Computed values

crystal  case  theory  remark  d_min(I_ads-Ni_surf) [Å]  largest change in I–Si bond distance upon adsorption [Å]  largest change in Si–H bond distance upon adsorption [Å]
SiH2I2(ads) on clean Ni(111)  intact molecule, surface coverage 1.20 nm^-2  r2SCAN+rVV10  at best metastable, as a reacted form is lower in r2SCAN+rVV10  2.64  0.115  0.012